| compound | space group | case | theory | remark | result | experimental value |
|---|---|---|---|---|---|---|
| molybdenum ditelluride | - | ultrathin sheet, +1.6% in-plane uniaxial strain perpendicular to the shortest lattice vector | PBEsol | without LO-TO splitting | top zone-centre optical mode 294 1/cm | - |
| aluminum antimonide | R-3m, No. 166 | - | PBE | - | lattice parameter a 3.272 Å; c 15.05 Å; mass density 5.311 g cm⁻³; average nearest-neighbour interatomic distance 3.140 Å | AlSb (F-43m): density = 4218 kg/m³ (298 K) |
| titanium aluminide | P-6m2, No. 187 | under 4 GPa | PBEsol | - | density of states within about 0.2 eV of the Fermi energy 1.204 states/eV per atom; average vF 3.017 10⁵ m/s | - |
| Pb5C4Ge | P3m1 | at 1 GPa | r2SCAN | - | lattice parameter a 3.836 Å; c 16.31 Å; mass density 9.238 g cm⁻³; average nearest-neighbour interatomic distance 2.337 Å; minimum first-shell distance around C 2.266 Å; longest C–neighbour distance in the first coordination sphere 2.340 Å | - |
| B27 iron monoboride | - | (001) in-plane biaxial strain of -0.8% | PET-OMat-S (machine-learned potential) | - | strain energy per atom 1.429 meV per atom; average in-plane stress (σxx + σyy)/2 (tensile > 0) -3.651 GPa | - |
| TaHfC2 | P4/mmm, No. 123 | - | TPSS | - | volume per atom 12 Å³/atom | - |
| Al3BN4 | P-43m, No. 215 | - | PET-OMat-S (machine-learned potential) | - | volume per atom 9 Å³/atom | - |
| Zn2Cd2S3Se | R3m, No. 160 | - | SevenNet-0+D3(BJ) (machine-learned potential) | - | volume per atom 23 Å³/atom | - |
| ZnMgO2 | P-6m2, No. 187 | +1.6% [0001] uniaxial strain | PBEsol+D3(BJ) | - | strain energy per atom 1.567 meV per atom; uniaxial stress (tension positive) 2.803 GPa | - |
| RuCoNiSi6 | P3m1 | +2% uniaxial strain along [11-20], other dimensions held | PBE | - | average nearest-neighbour interatomic distance 2.347 Å; minimum first-shell distance around Ru 2.407 Å; longest Ru–neighbour distance in the first coordination sphere 2.516 Å | - |
| Mo3Ti2HfN6 | P3m1, No. 156 | (0001) in-plane biaxial strain of -1.6% | PBEsol | - | volume per atom 10 Å³/atom | - |
| CrNbCN | P3m1, No. 156 | (11-20) in-plane biaxial strain of +1% | PBE | - | εzz (z normal to the (11-20) plane) -0.651 % | - |